formula  case  method  remark  result
elementary step (CH3)2NNH2* → N(CH3)2* + NH2* over Ir(111) in the presence of 7.8 preadsorbed NH species per nm²  A = 1.03 nm²  harmonic transition-state theory on rev-vdW-DF2  this method missed its lab check on clean surfaces' barriers; the layer has a lower arrangement that the search missed; any barrier to entering the layer is left out; may be too fast, as any rise to the separated fragments isn't counted  log10 of the probability of reaction per impinging gas molecule at 300 °C, provided the layer does not block it -5.4
reaction (CH3)2NNH2* → N(CH3)2* + NH2* on Mo(110) precovered with 4.5 N(CH3)2 per nm²  A = 1.12 nm²  harmonic transition-state theory on optB88-vdW//rev-vdW-DF2  the same calculation in rev-vdW-DF2 missed its lab check on clean surfaces' barriers; the layer rearranges into a higher form than its reference, and a lower one may exist; any barrier to entering the layer is left out; only an estimate, as no saddle converged; may be too fast, as any rise to the separated fragments isn't counted  log10 of the probability of reaction per impinging gas molecule at 300 °C, provided the layer does not block it -2.7
reaction Ni(tmeda)Cl2* → Ni(CH3N(CH2)CH2CH2N(CH3)CH3)Cl2* + H* on Al/Ni-terminated NiAl(110) precovered with 3.0 CH3CH(CH2)CH3 per nm²  1.64 nm² cell, tmeda: tetramethylethylenediamine  harmonic transition-state theory on RPBE//rev-vdW-DF2  the barrier may be far too high, as the path may not begin at the reactant's lowest pose; the barrier may be too low, as DFT didn't follow the whole path; may be too fast, as any rise to the separated fragments isn't counted; may be bound too weakly, as this method favours another spin  log10 of the probability of reaction per impinging gas molecule at 300 °C, provided the layer does not block it -38.5
the reaction Rh(CH2CHCHCH2)(Cp)* → Rh(Cp)* + CH2CHCHCH2* on Rh(111) precovered with 1.9 (Cp) per nm²  1.57 nm² cell  harmonic transition-state theory on rev-vdW-DF2  this method missed its lab check on clean surfaces' barriers; the barrier may be too high, as the path starts above the reactants' lowest state; DFT didn't follow the whole path; may be too fast, as any rise to the separated fragments isn't counted  log10 of the probability of reaction per impinging gas molecule at 300 °C, provided the layer does not block it -2.5
reaction Ru(CH2CHCHCH2)(PhEt)* → Ru(CH2CHCHCH2)* + PhEt* on Ru(0001) precovered with 7.5 NH per nm²  1.59 nm² cell, PhEt: ethylbenzene  harmonic transition-state theory on RPBE//rev-vdW-DF2  the layer has a lower arrangement that the search missed; the saddle has no imaginary mode on a rigid slab; may be too fast, as any rise to the separated fragments isn't counted  log10 of the probability of reaction per impinging gas molecule at 300 °C, provided the layer does not block it -23.3
decomposition of Si3H8* to SiH3SiHSiH3* + H* over silicon-terminated tetragonal MoSi2(112) with preadsorbed iodine (5.6 atoms/nm²)  A = 1.24 nm²  harmonic transition-state theory on rev-vdW-DF2  this method missed its lab check on clean surfaces' barriers; the barrier may be far too high, as the path may not begin at the reactant's lowest pose; the surface itself rearranges; the layer rearranges into a higher form than its reference, and a lower one may exist; the search may have missed a lower arrangement of the layer  log10 of the probability of reaction per impinging gas molecule at 300 °C, provided the layer does not block it -11.9
the reaction RuCl2(CO)3* → RuCl(CO)3* + Cl* on Al-terminated RuAl(100) precovered with 5.6 CH3 per nm²  1.07 nm² cell  harmonic transition-state theory on rev-vdW-DF2  this method missed its lab check on clean surfaces' barriers; the layer rearranges into a higher form than its reference, and a lower one may exist; any barrier to entering the layer is left out; may be too fast, as any rise to the separated fragments isn't counted  log10 of the probability of reaction per impinging gas molecule at 300 °C, provided the layer does not block it 0.0
the reaction CuI* → Cu* + I* on Al-terminated θ-CuAl2(001) precovered with 15.7 Al per nm²  1.46 nm² cell  harmonic transition-state theory on rev-vdW-DF2  this method missed its lab check on clean surfaces' barriers; the surface itself rearranges  log₁₀ of the surface reaction probability per collision from the gas phase at 300 °C 0.0
SiH4* → SiH3* + H* step on Co/Si-terminated CoSi(100) carrying 2.6 preadsorbed acetylacetonate (acac) ligands per nm²  1.56 nm² cell, acac: acetylacetonate  harmonic transition-state theory on r²SCAN+rVV10//rev-vdW-DF2  the same calculation in rev-vdW-DF2 missed its lab check on clean surfaces' barriers; the barrier may be too high, as the path starts above the reactants' lowest state; any barrier to entering the layer is left out; the slab's lower magnetic state isn't used  log10 of the probability of reaction per impinging gas molecule at 300 °C, provided the layer does not block it 0.0
SiH2CH3–H bond-breaking step SiH3CH3* → SiH2CH3* + H* on Si-terminated NbSi2(10-12) with 3.9 N(CH3)2 nm⁻² preadsorbed  A = 1.53 nm²  harmonic transition-state theory on r²SCAN+rVV10//rev-vdW-DF2  the same calculation in rev-vdW-DF2 missed its lab check on clean surfaces' barriers; the layer rearranges into a higher form than its reference, and a lower one may exist; any barrier to entering the layer is left out  log10 of the probability of reaction per impinging gas molecule at 300 °C, provided the layer does not block it -2.6
SiHCl3* → SiCl3* + H* on Si-terminated RhSi(011) (MnP type, b < a < c) with 10.1 F nm⁻² preadsorbed  A = 1.58 nm²  harmonic transition-state theory on RPBE//rev-vdW-DF2  the layer has a lower arrangement that the search missed; the surface itself rearranges; counts from the reactant's rearranged layer; the top may be too high, as its layer is in a higher form than the reactant's; may include a further rebuilding of the surface; any barrier to entering the layer is left out; may be too fast, as any rise to the separated fragments isn't counted  log10 of the probability of reaction per impinging gas molecule at 300 °C, provided the layer does not block it -20.4
reaction Si2Cl6* → 2 SiCl3* on Ni/Si-terminated NiSi(111) precovered with 7.8 Ni per nm²  A = 1.16 nm²  harmonic transition-state theory on optB88-vdW//rev-vdW-DF2  the same calculation in rev-vdW-DF2 missed its lab check on clean surfaces' barriers; the path may rise further; only an estimate, as no saddle converged; may be too fast, as any rise to the separated fragments isn't counted  log₁₀ of the surface reaction probability per collision from the gas phase at 300 °C 0.0